At the DFT (LDA) level, Na$_3$Bi$_2$SbTe$_6$ [C2/m] (remark: doubtful: it includes the strain energy of another functional's geometry) shows a formation energy referenced to the R$\bar{3}$m phases of NaBiTe$_2$ and NaSbTe$_2$ of 0.721 meV per atom.